{"formula": "Sr2CaGe2N2", "sg": "P21/m", "xc": "r2SCAN", "average volume per atom [A^3/atom]": 21}
{"formula": "Tl3BiSn2Te6", "sg": "C2/m", "xc": "r2SCAN+rVV10", "DOS(EF) [per eV per atom]": 0.51}